First-principles data

| compound | case | method | remark | calculated mean energy of the second-lowest minority-spin impurity band in the gap (above the valence band edge) [eV] | calculated bottom of the second-lowest minority-spin impurity band in the gap (above the valence band edge) [eV] | calculated top of the second-lowest minority-spin impurity band in the gap (above the valence band edge) [eV] | filling of the second-lowest minority-spin impurity band in the gap [%] | share on Cd of the second-lowest minority-spin impurity band in the gap [%] | share on Cd's neighbors of the second-lowest minority-spin impurity band in the gap [%] |
|---|---|---|---|---|---|---|---|---|---|
| Cd-substituted cubic BN (F-43m) ([Cd] = 1.3×10²¹ cm⁻³, 1.56% of B sites) | periodically repeated neutral dopants, lattice constants fixed at the undoped r2SCAN values, no SOC | TASK on r2SCAN geometries | not checked against measurements; the valence band edge is ill-defined | 0.74 | 0.63 | 0.84 | 51 | 20 | 42 |